DFT results

With a hydrogen-like model (on r²SCAN's band mass), we obtain for substitutional germanium on the aluminum site in CuPt-ordered AlGaAs2 (#160) (remark: a hydrogen-like estimate) a deepest defect level from the nearest band edge (HSE06) of 0.01 eV and a Ge donor level below the conduction band minimum (HSE06) of 0.01 eV.

Calculations on an interstitial hydrogen atom in Mo2HgCaO8 (#13) with a hydrogen-like model (on r²SCAN+rVV10's band mass) (remark: a hydrogen-like estimate) yield a deepest defect level from the nearest band edge (HSE06) of 0.05 eV and an EC − ED of interstitial hydrogen (HSE06) of 0.05 eV.

Calculations on F on S's site in ZrSi3S8 (P21/c) with the study of a defect in HSE06 (with r²SCAN+rVV10's lattice and size correction) yield a deepest defect level from the nearest band edge (HSE06) of 0.19 eV and a F donor level below the conduction band minimum (HSE06) of 0.19 eV.

With a hydrogen-like model (on r²SCAN's band mass), we obtain for substitutional fluorine on the oxygen site in VNbO5 (#62) (remark: a hydrogen-like estimate) a deepest defect level from the nearest band edge (HSE06) of 0.00 eV and a dopant donor level below the CBM (HSE06) of 0.00 eV.